First-principles data

A Li–Au defect pair (Li$_{\mathrm{i}}$–Au$_{\mathrm{Si}}$) in Si (charge -1, Cs but nearly C3v symmetry) was studied in HSE06 at r2SCAN's lattice, where its Li–Au bond length at the defect (64-site supercell, single k-point) equals 2.435 Å.